| crystal | symmetry | case | functional | remark | result |
|---|---|---|---|---|---|
| IGZO | P2/m | vacant Zn site, Ga and Zn ordered in rows, charge -1, spin 1/2, about Cs symmetry, nucleus: Zn with 4 O at 1.96 to 2.02 Å, 4.39 Å from the atom with the most spin | r²SCAN on HSE06 geometries | this charge is never the stable one | quadrupole coupling eQVzz/h of ⁶⁷Zn 6.25 MHz; net spin on the atom (in its Voronoi cell) 0.005 electrons |
| alpha-quartz SiO2 | P3221 | As on Si's site next to interstitial F, charge +1, spin 1/2, about C1 symmetry, nucleus: F with 1 O at 1.93 Å, part of the defect and with the most spin | PBEsol on HSE06 geometries | in a test radical the isotropic part was over 25% off the all-electron value | isotropic ¹⁹F hyperfine coupling a 353 MHz; axial ¹⁹F hyperfine coupling b (A∥ = a + 2b) 853 MHz |
| baddeleyite-type hafnium oxide | - | C-Sr pair (C_O–Sr_Hf), charge -2, at a 3-fold site of O, C1 symmetry, atom: the defect's C, with 1 O, 3 Hf and 1 Sr as neighbours | r2SCAN meta-GGA | - | single-atom (Einstein) wavenumber (stiffest axis, with all other atoms held) 857 cm-1; single-atom (Einstein) wavenumber (middle axis, with all other atoms held) 538 cm-1; single-atom (Einstein) wavenumber (softest axis, with all other atoms held) 451 cm-1 |
| otherwise H-covered Si(001)-2×1, with its top layer of Ge | - | gain peak (mostly the symmetric stretch of H bonded to B and Ge) in the infrared difference spectrum (after less before, reacting groups only, field normal to the surface, 20 cm-1 line width) of the step B2H6(g) → BH3* + BH3(g) (at the two atoms of one dimer (bare Ge and bare Ge)), 2.4 nm² supercell | r²SCAN+rVV10 | the product may have lower forms | harmonic wavenumber 1578 cm-1 |